1. a-In-Ga-O (cation ratio In:Ga = 1:5), O atom (bonded to 3 In and 1 Ga; 3.05 Å from the defect) at interstitial H (charge +1; as a hydroxyl; nearest metals Ga at 2.4 Å, Ga at 2.6 Å, Ga at 2.7 Å, In at 2.8 Å and In at 2.9 Å): r2SCAN meta-GGA (remark: not checked against measurements; a learned potential made the glass; without the cell's charged background, about 0.2 eV higher per unit of positive charge; with the core hole its sign may differ) initial-state oxygen 1s core-electron binding energy minus its mean value in the film without defects -0.04 eV, O 1s binding energy shift without final-state effects, relative to the same atom in the absence of the defect -0.15 eV